wurtzite ZnS [P6₃mc, hexagonal], uniaxially strained by -1% along [0001] by PET-OMat-S (machine-learned potential) => strain energy 0.837 meV atom⁻¹, applied uniaxial stress (σ > 0 for tension) -1.264 GPa
cubic Pt [Fm3̄m, cubic], uniaxially strained by +1.5% along [110] by GFN1-xTB (tight binding) => strain energy -1.892 meV atom⁻¹, applied uniaxial stress (σ > 0 for tension) -0.923 GPa